Computed values

At the harmonic transition-state theory on RPBE//rev-vdW-DF2 level, the SiHCl3* → SiHCl2* + Cl* step on Ni-terminated δ-Ni2Si(100), indexed with b < a < c, at an Si precoverage of 13.4 nm⁻² (1.05 nm² surface supercell) (remark: the surface itself rearranges) shows a log₁₀(k_−1/s⁻¹), reverse step, per site with θ = 1 for each reacting adsorbate, T = 300 °C of -5.2.

At the optB88-vdW//rev-vdW-DF2 level, HI* + F* → HF* + I* on Rh(111) predosed to 11.9 F per nm² (1.01 nm² surface supercell) (remark: the same calculation in rev-vdW-DF2 missed its lab check on clean surfaces' barriers; an adsorbed state may be short-lived; the path may rise further; only an estimate, as no saddle converged; the top lies below the separated reactants or products) shows an energy barrier measured from the isolated adsorbed reactants of -0.48 eV and a reverse activation barrier from the separately adsorbed products of 2.34 eV.

At the HSE06 on r²SCAN geometries level, an In atom (with a share of the trapped electrons; neighbours O at 2.05, 2.20 and 2.29 Å; H at 1.79 Å; nearest metal In at 2.85 Å; 1.79 Å from the defect) at an O vacancy with one H 2.9 Å away (charge -1; as H on metal; the missing O was bonded to 3 In; the metals nearest to the vacant site are In at 1.9 Å, In at 1.9 Å, In at 2.0 Å, Zn at 2.9 Å and Ga at 3.5 Å) in non-crystalline InGaZnO4 formed by cooling at 3 kelvin per picosecond (remark: such values missed their lab check, which had only other elements; a learned potential made the glass; metals trap two of the electrons, and in HSE06 such forms are almost never as stable as charge +1; includes a lasting rearrangement of the glass) shows a ¹¹⁵In NQCC (C_Q) of 220 MHz and an asymmetry parameter η of the electric field gradient tensor of 0.68.

At the HSE06-D3(BJ)//r²SCAN+rVV10 level, the reaction C(CH3)3* → H* + CH2C(CH3)2(g) (β-hydride elimination; the group's β H atom goes to the In atom that bore the alkyl) at two bonded surface atoms (In-C(CH3)3 and bare P) on otherwise clean InP(111)A-2x2 (surface cell area 1.80 nm²) (remark: not checked against measurements; the saddle covers only part of the step) shows a forward barrier from the beginning of the reaction path of 1.60 eV and a ΔE‡_rev (adsorbed products) of 0.87 eV.

According to HSE06 ΔSCF on r²SCAN+rVV10 geometries, a surface Zn atom (bonded to 4 O; 1.3 Å below the adsorbate-free surface's top heavy atom; one of 2 alike) beside intact adsorbed H2O on hydroxylated wurtzite ZnO(0001) (5.6 bridging OH/nm²) (areal coverage of 0.92 per square nanometer) (remark: the slab has an unscreened polarization field; the slab's own field lowers the top's lines by roughly 0.2 eV against the substrate's; its calibration, in a metal, may not carry over; a bond of the surface opens) has a Zn 2p3/2 core ionization energy (relative to the vacuum level of the surface with no adsorbate, calibrated using one experimental peak) of 1024.56 eV.

According to optB88-vdW//rev-vdW-DF2, the loss of one H atom from adsorbed CHNC(CH3)NCH to the Al/Ru-terminated RuAl(110) surface, leaving CHNC(CH3)NC* and H* (remark: the same calculation in rev-vdW-DF2 missed its lab check) has an activation energy (Ea) relative to the adsorbed reactant state of 0.33 eV.

At the RPBE level, a single Pb adatom on the Mo(110) surface (remark: the same calculation in r2SCAN+rVV10 missed its lab check on metal adatoms) shows an energy of adsorption from the free atom (negative for stable adsorption) of -3.487 eV.

At the harmonic transition-state theory on RPBE//rev-vdW-DF2 level, the reaction AlH3(N(CH3)3)* → AlH3* + N(CH3)3* on Al-terminated Al3Ta(110) precovered with 17.2 Al per nm² (1.4 nm² cell) (remark: may be too fast, as any rise to the separated fragments isn't counted) shows a log10 k_fwd (s⁻¹) at 200 °C of 5.9, a log10 k_fwd (s⁻¹) at 300 °C of 7.2, a log10 k_fwd (s⁻¹) at 400 °C of 8.1 and a log10 of the fraction of gas-phase collisions with the surface that lead to reaction at 300 °C of -10.8.

At the HISS level, interstitial N in monoclinic ZrO2 (P21/c) (net spin 1 μB at charge +4 and 0 μB at charge +3, in a metastable form at charge +4) (remark: one charge is never the lowest (negative U)) shows a mass-weighted displacement ΔQ between charge states +4 and +3 of 2.77 amu^½ Å and a peak atomic displacement for the +4/+3 charge-state pair of 0.17 angstrom.

At the rev-vdW-DF2//r²SCAN+rVV10 level, the etch step CCl4(g) → CCl3 (on 1 Ag) + Cl (on 3 Ag) (CCl4 breaking its C-Cl bond) on Ag(111) at zero adsorbate coverage (surface unit cell of 1.15 nm²) (remark: not checked against measurements) shows an E_ads of the reactant prior to reaction (more negative = stronger binding) of -0.37 eV and an energy change from the separated reactants to the product of -1.31 eV.

At the r²SCAN+rVV10 on rev-vdW-DF2 geometries level, an ordered monolayer of the amine C18H39N (R-NH2 → RNH2*, R = octadecyl) on unfunctionalized NiAl(110) (grafting density 4.33 molecules/nm², 1 per simulation cell) (remark: not checked against measurements) shows an average reaction energy per adsorbate (uncoated surface and gas as reference, negative = favourable) of -2.27 eV and a φ (uncoated substrate) of 4.90 eV.

At the B3LYP-D4/C-PCM level, the intermediate in the aqueous oxidation of the Si-P bond of SiH2(OH)-PH2 (a cluster model of phosphorus-doped silicon) by H2O2 with HCl (3 further explicit waters, etchant at 1 mol/L, its parts already together, multistep oxidation; at this point: adduct) shows a distance between the central Si and the leaving P of 2.268 angstrom.

At the HSE06-D3(BJ)//r²SCAN+rVV10 level, the ligand transfer O* + CF4 → O-CF3* + F*, which hands F to a top Sn atom (originally bonded to 5 O) on bare rutile-phase SnO2(110) slab (surface unit cell of 1.29 nm²) (remark: not checked against measurements; sensitive to the slab's thickness) shows an E_ads of the reactant prior to reaction (more negative = stronger binding) of -0.32 eV and an energy change from the separated reactants to the product of -1.91 eV.

According to transition-state theory on PBEsol with r²SCAN+rVV10's prefactor, a single B adatom on the Ir(100) surface (remark: the same calculation in r2SCAN+rVV10 missed its lab check on barriers) has a hop frequency per pathway in the easiest direction at 25 °C of 3.2e-18 s⁻¹, a hop frequency per pathway in the easiest direction at 100 °C of 4.2e-12 s⁻¹, a hop frequency per pathway in the easiest direction at 250 °C of 4.1e-05 s⁻¹ and a hop frequency per pathway in the easiest direction at 400 °C of 0.30 s⁻¹.

According to r²SCAN+rVV10//rev-vdW-DF2, the reaction CO* → C* + O* on Al/Co-terminated CoAl(110) precovered with 6.6 O per nm² (0.91 nm² surface supercell) (remark: the same calculation in rev-vdW-DF2 missed its lab check on clean surfaces' barriers; the energy of spin polarization is rev-vdW-DF2's; the program warned about an electronic state; the slab's lower magnetic state isn't used) has an activation energy (Ea) relative to the adsorbed reactant state of 1.67 eV.

According to GGA-PBEsol, polar orthorhombic (Pca21) HfO2 with Tb on 6.25% of the cation sites and compensating vacancies on 1.56% of the O sites (zero stress, single Hf30Tb2O63 SQS, single domain, axis 1 ∥ long axis, axis 3 ∥ P (fluorite reference)) (remark: not checked against measurements) has a piezoelectric modulus d33 of -2.2 pm/V, a piezoelectric modulus d31 of -2.1 pm/V, a piezoelectric modulus d32 of -2.1 pm/V, a piezoelectric modulus d15 of -2.5 pm/V, a piezoelectric modulus d24 of 7.6 pm/V and a thin-film piezoelectric coefficient d33,f along c, substrate-clamped of -3.53 pm/V.

At the ωB97M-V/C-PCM//B3LYP-D4 level, the wet-etch step in which HF in water breaks the Si-O bond of the SiO2 cluster model SiF3-OSiH3 (1 explicit waters beyond the reactants, c(etchant) = 1 mol/L, associative) (remark: this method missed its lab check; no saddle was found, so a constrained structure stands in for it) shows a G_rel of the 3rd TS (Si-O bond-breaking step, T = 25 °C, zero at isolated reactants) of 40.4 kJ/mol.

At the HSE06-D3(BJ)//r²SCAN+rVV10 with a CCSD(T) cluster correction level, the etch step (*N)2(*NH)SiH + HF(g) → (*N)2(*NH)SiF + H2(g) (HF replacing H) on Si-H/NH-terminated β-Si3N4(0001) at 6.0 and 6.0 nm⁻² respectively (1.50 nm² supercell) (remark: r2SCAN+rVV10 missed its lab check on barriers) shows a ΔE‡ relative to the adsorbed reactants of 1.85 eV, an energy of the transition state with respect to the infinitely separated reactants of 1.42 eV and a ΔE‡_rev (adsorbed products → TS) of 3.02 eV.

According to ωB97M-V/SMD//B3LYP-D4, the aqueous cleavage of the Si-O bond of Si(OH)3-OPO(OH)2 (a cluster model of phosphosilicate glass) by HF2⁻ with NH4⁺ (3 further explicit waters, etchant at 1 mol/L, its parts already together, associative path) (remark: this method missed its lab check) has an electronic energy change on forming the reactant complex from the isolated reactants of -85.3 kJ/mol, a TS1 electronic energy relative to infinitely separated reactants (Si-F bond forming, 2 H transfers) of -57.4 kJ/mol, an electronic energy of the intermediate (IM, adduct) relative to the separated-reactant asymptote of -115.3 kJ/mol, a ΔE(TS2, Si–O cleavage + H transfer) vs. separated reactants of -85.8 kJ/mol and an Eel(product complex) − Eel(separated reactants) of -107.4 kJ/mol.

According to TASK, the As_Ga centre near the interface of HfO2-capped GaAs(110) (depth 1.1 Å into GaAs from interface 2 (bottom GaAs(110)/HfO2 interface), bonded to 3 As and 1 O) (remark: one site in one model; a metastable level in HSE06; includes a wider rearrangement of the stack; the defect moves or rebonds away from this site; not converged with the cell's size; the same calculation in HSE06 missed its lab check) has a thermodynamic charge-state transition energy (-1/-2) from the valence band top of GaAs of 0.43 eV, a thermodynamic charge-state transition energy (-2/-3) from the valence band top of GaAs of 1.40 eV and a thermodynamic charge-state transition energy (-3/-4) from the valence band top of GaAs of 1.33 eV.

According to HSE, Mg on Al's site next to Y on Al's site in wurtzite AlN (P63mc) (charge +1, spin 1, about C1 symmetry, nucleus: Mg with 4 N at 1.96 to 2.11 Å, part of the defect, 2.1 Å from the atom with the most spin) (remark: the isotropic part lacks core polarization) has an A_iso(²⁵Mg) of 3.64 MHz and an anisotropic ²⁵Mg hyperfine coupling constant b (A∥ = a + 2b) of -1.33 MHz.

At the r²SCAN level, an O vacancy near the interface of SiO2 on Si0.75Ge0.25(001) strained to Si (2.0 Å into the amorphous SiO2 from interface 1, total charge 0, reaction: Si-Si + HF → Si-F + H-Si) (remark: one path at one site in one model; may include a change elsewhere in the stack; not checked against measurements) shows an activation barrier in the forward direction of 1.05 eV, an energy of the transition state relative to the final state of 2.54 eV and an energy difference between final and initial states, E_f − Ei of -1.49 eV.

According to HSE06-D3(BJ)//r²SCAN+rVV10, the reaction O-SiCl3* + OH → O-SiCl2(OH)* + Cl (ligand's substitution by a radical; following O-H* + SiCl4 → O-SiCl3* + HCl; the grafted Si is bonded to one O of the surface) on hydroxylated α-cristobalite SiO2(101) (single silanols, 4.9 OH/nm²) (1.63 nm² surface cell) has a calculated thin-slab band gap including surface states before the reaction of 7.70 eV, a slab HOMO energy vs. vacuum before reaction of -9.14 eV, a pre-reaction slab LUMO (vs. vacuum) of -1.44 eV, a calculated energy gap of the thin slab including surface states at the reaction's saddle point of 3.90 eV, a calculated thin-slab Eg including surface states after reaction and desorption of any gaseous byproduct of 7.64 eV and a vacuum-aligned highest occupied eigenvalue of the slab in the final state without any gas-phase product of -9.11 eV.

According to rev-vdW-DF2//r²SCAN+rVV10, the reaction Hf(HCOO)* + 3 F* → Hf vacancy + HfF3(HCOO)(g) at a top Hf atom (originally bonded to 6 F; already out on the surface, 6.3 Å from its lattice site) on fluorinated monoclinic HfO2(-111), with 18.3 F per nm² (in a rebuilt form of the surface, 1.31 nm² cell) (remark: not checked against measurements; includes a rearrangement of the surface; the surface has many rebuilt forms, and lower ones may exist; the surface is metastable, as it has a lower form) has a desorption energy (E_des) of the etch product of 2.28 eV.